According to PBEsol ΔSCF on r²SCAN+rVV10 geometries, a surface Al atom (bonded to 3 O, and to Cl of the adsorbate; 0.2 Å below the adsorbate-free surface's top heavy atom) beside intact adsorbed SiMe3Cl on clean surface of Al2O3 in the amorphous phase (areal coverage of 0.90 per square nanometer) (remark: its lab check passed, but had no case like this; one small patch, and a learned potential made the glass; at best metastable, as a reacted form is lower) has a ΔBE(Al 2p3/2) vs. the substrate peak of -0.35 eV.
According to PBEsol ΔSCF on r²SCAN+rVV10 geometries, a surface Al atom (bonded to 3 N, and to C of the adsorbate; 1.7 Å below the adsorbate-free surface's top heavy atom; Al-N 1.88 Å, Al-adsorbate C 2.13 Å) beside intact adsorbed GaMe3 on F/AlN(0001) at θ = 0.75 F per surface Al (areal coverage of 1.00 per square nanometer) (remark: its lab check passed, but had no case like this; the slab has an unscreened polarization field; the slab's own field lowers the top's lines by roughly 0.55 eV against the substrate's; at best metastable, as a reacted form is lower; a bond of the surface opens) has a ΔBE(Al 2p3/2) vs. the substrate peak of 0.32 eV.